DFT results

At the hybrid DFT (HSE06) level, the phosphorus–arsenic complex (P_{N}–As_{N}) in wurtzite GaN (P6_3mc) (charge +1, spin 1/2, about C1 symmetry, nucleus: P with 4 Ga at 2.23 to 2.28 Å, part of the defect, 3.0 Å from the atom with the most spin) shows a net spin on the atom (in its Voronoi cell) of 0.252 electrons, a net s spin on the atom (in its PAW sphere) of 0.011 electrons, a net p spin on the atom (in its PAW sphere) of 0.159 electrons and a net d spin on the atom (in its PAW sphere) of 0.006 electrons. At the hybrid DFT (HSE06) level, a lead-on-hafnium substitution (Pb_{Hf}) in m-HfO2 (remark: a further charge may be stable) shows a highest stable charge of 0.00 e and a lowest stable charge of -2 e.